Simulation summary

Formula & Space group & Functional & Density of states within about 0.2 eV of the Fermi level [states/eV per atom] \\
\hline
IrRu & P-3m1 & HSE06 & 0.774 \\